N in C222_1, under 2 GPa | HSE06+D3 | first-shell N bond distance (max.) 1.101 Å | volumetric strain -21.22 %
TaNb3As2N2 in Cm, under 4.5 GPa | DFT-r2SCAN | first-shell N bond distance (max.) 2.353 Å | volumetric strain -1.903 %